Simulation summary

lead zirconium fluoride Pb3ZrF10 (Pnma)
functional: PBE0
calculated least direct gap: 7.13 eV
calculated band gap with spin-orbit coupling: 6.60 eV
density: 7.24 g/cm³
energy above competing phases: -3 meV/atom

gallium aluminum arsenide Ga4AlAs5 (R3m)
functional: DFT-HSE06
calculated least direct gap: 1.51 eV
measured: Al0.2Ga0.8As (alloy, F-43m): band gap 1.76 eV (film, low temperature, -400 mV bias, photocurrent onset)

Cs5ScO2I4 (P-1)
functional: DFT-HSE06
calculated least direct gap: 3.02 eV

BaAs2O6 (C2/c)
functional: DFT-HSE06
calculated least direct gap: 5.00 eV

thallium protactinium selenide Tl3PaSe4 (I-43m)
functional: DFT-HSE06
calculated least direct gap: 1.34 eV

lead titanium molybdenum oxide PbTiMoO6 (P3)
functional: DFT-r2SCAN
calculated least direct gap: 2.67 eV

tantalum iodide TaI5 (P-1)
functional: DFT-HSE06
calculated least direct gap: 1.84 eV

Tl3AsS3 (R3m)
functional: r2SCAN+rVV10
calculated least direct gap: 1.15 eV

calcium magnesium gallium nitride CaMg2GaN3 (P6_3/mmc)
functional: DFT-HSE06
calculated least direct gap: 1.14 eV

MgS2O7 (Cm)
functional: DFT-HSE06
calculated least direct gap: 7.31 eV
density: 2.01 g/cm³

sodium tin oxide Na4SnO4 (P-43m)
functional: DFT-HSE06
calculated least direct gap: 3.55 eV

sodium mercury phosphide Na4HgP2 (R-3m)
functional: DFT-HSE06
calculated least direct gap: 1.76 eV
density: 3.19 g/cm³
energy above competing phases: -38 meV/atom